F_i point defect near the interface of a-HfO<sub>2</sub> on a-InGaZn<sub>4</sub>O<sub>7</sub>, 1.9 Å inside a-HfO<sub>2</sub> from interface 1, Hf coordination number 3 (q = +1) and 4 (q = -1) | DFT (r2SCAN) (remark: one site in one model; shallow levels aren't counted; includes a wider rearrangement of the stack; the defect moves or rebonds away from this site) | stable defect charge at E<sub>F</sub> − E<sub>V</sub> = 0, with E<sub>V</sub> that of a-InGaZn<sub>4</sub>O<sub>7</sub> 1 e | defect charge state with the Fermi level at the conduction band edge of amorphous InGaZn<sub>4</sub>O<sub>7</sub> -1 e
bare, unpassivated (001) surface of the C54 polymorph of TiSi<sub>2</sub>, Ta atom (bonded to 4 N, and to 2 Si of the surface) of intact adsorbed Ta(NtBu)(NEt2)3, adsorption density 0.64 nm⁻² | PBEsol ΔSCF on r2SCAN+rVV10 geometries (remark: its lab check passed, but had no case like this; the thin slab distorts; the surface is metastable, as it has a lower form; partly dissociated, with a bond stretched by over 18%; its calibration, in a metal, may not carry over; at best metastable, as a reacted form is lower; a bond of the surface opens; less sure for a transition metal in a compound) | E<sub>B</sub>(Ta 4f7/2) (E<sub>F</sub> = 0, calibrated to one experimental line) 23.63 eV
transition state of the gas-phase ligand exchange Ni(CH2CHCH2)2 + SiH3N(CH3)2 → Ni(CH2CHCH2)(N(CH3)2) + SiH3CH2CHCH2, step 2 of the 2-step singlet mechanism | ωB97X-V | distance between the Si and C atoms that become bonded in the reaction 1.89 Å | Mayer bond order of the new Si–C bond made by the reaction 1.03
silanol-terminated SiO<sub>2</sub> (α-cristobalite, (101) face) with 4.9 single ≡Si–OH sites per nm², surface O atom (bonded to Si, and to Ga of the adsorbate; 0.3 Å below the adsorbate-free surface's top heavy atom) beside the adsorbed product of the step O-GaEt2* → O-Ga(CH2CH2)* + C2H6 (earlier: GaEt3 binds at O-H and loses Et as C2H6), adsorption density 0.61 nm⁻² | HSE06 ΔSCF on r2SCAN+rVV10 geometries (remark: its lab check passed, but had no case like this; the product may have lower forms) | O 1s binding energy (referenced to the vacuum level of the adsorbate-free surface, calibrated to one measured line) 536.79 eV | O 1s BE shift from the substrate signal -1.16 eV
gaseous Fe(C4H6)(CO), name: (butadiene)(carbonyl)iron | G0W0@ωB97X-D3(BJ)//ωB97X-D3(BJ) (remark: not checked against measurements; spin-contaminated) | binding energy of occupied level 19 counted down from the HOMO, degenerate levels counted once 15.4 eV | binding energy of occupied level 20 counted down from the HOMO, degenerate levels counted once 16.8 eV | binding energy of occupied level 21 counted down from the HOMO, degenerate levels counted once 17.7 eV | binding energy of occupied level 22 counted down from the HOMO, degenerate levels counted once 18.5 eV | binding energy of occupied level 23 counted down from the HOMO, degenerate levels counted once 20.6 eV | binding energy of occupied level 24 counted down from the HOMO, degenerate levels counted once 23.0 eV
amorphous oxide of In and Zn in the atomic ratio 2:1, In atom (bonded to 5 O; 3.52 Å from the defect) at an O vacancy (charge +2; the missing O was bonded to 2 In and 2 Zn; nearest metals Zn at 2.1 Å, In at 2.4 Å, Zn at 2.5 Å, In at 2.7 Å and In at 3.2 Å) | DFT (r2SCAN) (remark: such values missed their lab check, which had only other elements; a learned potential made the glass) | ¹¹⁵In quadrupolar coupling constant C_Q 203 MHz | asymmetry parameter of the nuclear quadrupole interaction 0.85
gas-phase dissociative electron attachment e⁻ + AsH2(hmds) → AsH(hmds)⁻ + H, hmds: bis(trimethylsilyl)amido | PBE0-D3(BJ)//ωB97X-D3(BJ) (remark: not checked against measurements) | 0 K thermochemical threshold energy 1.51 eV
2×1-reconstructed Si(100) surface with each dimer atom capped by a single hydrogen atom, reaction Si-H* + Al(acac)3 → Si-Al(acac)2* + Hacac (ligand exchange on a hydrogen-ended surface), A<sub>cell</sub> = 1.18 nm² | RPBE//r2SCAN+rVV10 (remark: not checked against measurements; crowded by its periodic images; includes a rearrangement after desorption) | overall barrier E<sub>b</sub> (biggest climb from any state to a downstream state, up to and including desorption) 3.30 eV
Al<sub>2</sub>O<sub>3</sub> layer on the (110) surface of In<sub>0.5</sub>Ga<sub>0.5</sub>As, added F atom (bonded to 1 Al at 1.74 Å; 2.1 Å into the amorphous Al2O3 from the interface) at an As dangling bond (backed by two Ga and one In) with added F (charge 0; 0.3 Å into the amorphous Al2O3 from the interface) in a stack | hybrid DFT (HSE06) (remark: one small model of the interface; the alloy is an ordered stand-in; the passivant doesn't stay bonded at the defect; the defect has rebonded away from its first site) | IAO partial charge on F in the ground state -0.58 e
[Mn(C<sub>2</sub>H<sub>3</sub>O<sub>2</sub>)(OH)(H<sub>2</sub>O)<sub>4</sub>] in aqueous solution, octahedral, sextet, ligand bound by 1 carboxyl O; ligand, in any protonation state: acetate | ωB97M-V/SMD//B3LYP-D4 with 12 explicit outer waters | net IAO charge on the outer-sphere waters -0.11 e
bixbyite In2O3 in Ia-3, Mg on In's site next to Si on In's site, charge +1, spin 1/2, on the In site with 6 O at a mean 2.18 Å and the In site with 6 O at a mean 2.19 Å, about C1 symmetry, nucleus: Si with 4 O at 1.66 to 1.70 Å, part of the defect, 2.81 Å from the atom with the most spin | PBEsol on HSE06 geometries (remark: a lower, rearranged state exists) | net spin within the atom's Voronoi cell -0.004 electrons
sapphire (Al<sub>2</sub>O<sub>3</sub>), (v<sub>Al</sub>–Ca<sub>Al</sub>) defect complex, charge -3, spin 1/2, about C1 symmetry, nucleus: Al with 6 O at 1.79 to 1.99 Å, 1.79 Å from the atom with the most spin | hybrid DFT (HSE06) | ²⁷Al quadrupolar coupling constant -6.82 MHz | nuclear quadrupole coupling asymmetry η 0.34 | net spin within the atom's Voronoi cell -0.002 electrons | s-projected spin magnetization within the atom's PAW sphere -0.002 electrons | site-projected net spin of p character (PAW sphere) -0.004 electrons
threefold-coordinated C adatom atop a second-layer C, bonded to three Si and carrying a dangling bond, near the nitridated SiO<sub>2</sub>/4H-SiC interface on the polar faces, 0.5 Å into the amorphous SiO2 from interface 1, the Si face, (0001), of 4H-SiC against nitrided SiO2, total charge +1, reaction: C-H → bare C + H in a nearby bond | HISS (remark: one path at one site in one model; a route with other bond changes is lower; the bonds that change differ from those named; an end point may not be fully relaxed; more than one step, with one saddle converged; the same calculation in HSE06 missed its lab check) | energy of the transition state relative to the neutral passivated site alone and a hole at the valence edge of 4H-SiC 2.58 eV
non-crystalline Al<sub>2</sub>O<sub>3</sub> layer over a non-crystalline InGaZn<sub>4</sub>O<sub>7</sub> underlayer, In atom (bonded to 5 O at 2.07 to 2.25 Å; bonded to the added O; 0.6 Å into the amorphous InGaZn4O7 from the interface) at interstitial O (charge -2; 2.2 Å into the amorphous InGaZn4O7 from the interface) in a stack | r2SCAN ΔSCF on HSE06 geometries (remark: atoms' shifts narrowly missed their lab check; one small model of the interface; includes a wider rearrangement of the stack) | In 3d chemical shift from the average binding energy in the bulk-like region of the amorphous InGaZn<sub>4</sub>O<sub>7</sub> in the absence of the defect -0.41 eV
the reaction CH3C(CH2)(CH3)N* → CH3C(CH2)CH3* + N* on Mo(110) precovered with 23.2 B per nm², 1.12 nm² cell | harmonic transition-state theory on RPBE//rev-vdW-DF2 | lg(k<sub>fwd</sub>/s⁻¹) at 200 °C 2.1 | lg(k<sub>fwd</sub>/s⁻¹) at 300 °C 4.2 | lg(k<sub>fwd</sub>/s⁻¹) at 400 °C 5.6 | lg(k<sub>rev</sub>/s⁻¹) at 300 °C, site-normalised, unit coverages 2.1
Al(C<sub>2</sub>H<sub>5</sub>) on η2-CuAl(001) with mixed Al/Cu termination (cell axes ordered b < c < a) | optB88-vdW//rev-vdW-DF2 (remark: the same calculation in rev-vdW-DF2 missed its lab check) | energy of formation from Al(s), CH<sub>4</sub>(g) and H<sub>2</sub>(g) 0.80 eV
single Co atom adsorbed on Ir(111) at a biaxial strain of −3% | r2SCAN+rVV10 (remark: not checked against measurements) | E<sub>d</sub> (hopping, easiest direction) 0.167 eV
a shorted capacitor of wurtzite AlN (0001) between Ti-ended TiN(111) electrodes, 8 cation planes thick, rock-salt TiN strained to fit the film, abrupt single-domain model, with 2/3 N added for each outermost cation at its top interface, at the top electrode | PBEsol with a finer k-mesh on r2SCAN+rVV10 geometries (remark: the same calculation in r2SCAN+rVV10 missed its lab check; an electrode reconstructed; includes any change in the interface's bonding) | change in electron Schottky barrier height on polarization reversal (P away from minus toward the electrode) 0.12 eV
cubic diamond (C), W<sub>C</sub> defect, total magnetic moment 2 μB for q = 0 and 1 μB for q = -1 | DD-r2SCAN | mass-weighted displacement ΔQ between charge states 0 and -1 0.19 amu^½ Å | largest atomic displacement between the 0 and -1 charge states 0.01 Å
the aqueous half-reaction [As(C2O4)(OH)4]⁻ + 2 e⁻ ⇌ [AsO2(C2O4)]³⁻ + 2 H2O, ligand, in any protonation state: oxalate | r2SCAN-D4/SMD//B3LYP-D4 with no outer waters and a literature proton hydration energy (remark: the same calculation in ωB97M-V/SMD missed its lab check; the method's mean absolute error on like measurements is 0.26 V) | standard reduction potential on the SHE scale -0.54 V
amorphous In-Ga-Zn oxide (In:Ga:Zn = 3:1:1), O atom (neighbours Ga at 1.94 Å (which has 4 O), Zn at 2.06 Å (4 O), In at 2.20 Å (5 O), In at 2.40 Å (5 O); 2.63 Å from the defect) at an O vacancy (charge +2; the missing O was bonded to 3 In; nearest metals In at 2.2 Å, In at 2.5 Å, In at 3.1 Å, Ga at 3.5 Å and In at 3.5 Å) | LAK on r2SCAN geometries (remark: such values missed their lab check; a learned potential made the glass; the sign means little, as η is near 1) | ¹⁷O quadrupolar coupling constant C_Q 3.18 MHz | asymmetry parameter of the nuclear quadrupole interaction 0.98
As vacancy in the interfacial region of pseudomorphic In<sub>0.5</sub>Al<sub>0.5</sub>As on In<sub>0.5</sub>Ga<sub>0.5</sub>As(001), 5.1 Å deep in In<sub>0.5</sub>Al<sub>0.5</sub>As from interface 1, site coordinated by 2 Al and 2 In | HISS (remark: one site in one model; the defect moves or rebonds away from this site; includes a wider rearrangement of the stack; not converged with the cell's size; the same calculation in HSE06 missed its lab check) | Hubbard U of the defect level, U_eff, with q = -2 as the middle charge state -0.19 eV
a-InGaZnO (In:Ga:Zn = 3:1:2), Ga atom (neighbours O at 1.86, 1.91, 1.98 and 2.13 Å; H at 1.66 Å; nearest metal Zn at 3.15 Å; 1.66 Å from the defect) at an O vacancy holding two H (charge 0; as two H on metals; the missing O was bonded to 2 In, 1 Ga and 1 Zn; nearest metals In at 2.0 Å, In at 2.2 Å, Ga at 2.3 Å, Zn at 2.8 Å and Ga at 3.3 Å) | r2SCAN ΔSCF (remark: not checked against measurements; a learned potential made the glass; includes a lasting rearrangement of the glass) | ΔBE(Ga 2p) relative to the Ga mean in the defect-free film 0.05 eV
ferroelectric t-BaTiO<sub>3</sub>(001) (P4mm) between (001)-oriented platinum plates with no voltage across them, 17-cation-layer film ending in BaO, fcc Pt coherently strained to the film, sharp interfaces, monodomain, Ca substituted for every outermost cation at the top interface, polarization directed away from the top interface, plane 1 at the interface the polarization points away from | r2SCAN+rVV10 (remark: not checked against measurements) | average Bader charge of the cations in cation plane 13 1.56 e | average Bader charge of the cations in cation plane 14 2.28 e | average Bader charge of the cations in cation plane 15 1.57 e | average Bader charge of the cations in cation plane 16 2.27 e | average Bader charge of the cations in cation plane 17 1.54 e